Simulation summary

Formula, Symmetry, System, Theory, Result
HfSnPtSe6, No. 149, -, vdW-DF, formation energy -0.64 eV/atom
ZrAgIn, F-43m, -, hybrid DFT (HSE06), volume 22.5 Å³/atom
Hf2ZrIn3, No. 65, -, hybrid DFT (HSE06), volume 21.6 Å³/atom
MgHgGe2As4, No. 82, -2.4% uniaxial strain along [001], DFT (r2SCAN), "energy relative to the unstrained cell 2.032 meV/atom; uniaxial stress, positive in tension -1.050 GPa"
In4AsSb3, No. 156, -, mBEEF, formation energy -0.21 eV/atom
BeNaAgSiSe4, No. 82, -2.4% uniaxial strain along [110], DFT (PBEsol), volume 22.4 Å³/atom
AgNi2InSb, No. 156, on the lattice of CoNi2InSb, DFT (r2SCAN), "resistivity times mean free path, ρλ (along c) 22.57 10⁻¹⁶ Ω m²"
MgZn5Se4Te2, No. 156, -, DFT (PBEsol), lowest optical phonon at the zone centre (negative if imaginary) 24.63 cm⁻¹
AlGe2Sb, No. 122, -, DFT (LDA), volume 25.5 Å³/atom
AlNbO4, No. 216, at 6 GPa, DD-r2SCANH, computed smallest direct gap 9.296 eV
Ag4S3O3, No. 1, -2% biaxial strain in the (100) plane, TASK, computed band gap 0.39 eV
Mg3MoO6, No. 146, -, DFT (r2SCAN), lattice constant a 5.125 Å; lattice constant c 13.80 Å; density 4.203 g/cm³; mean distance to the nearest neighbour 1.950 Å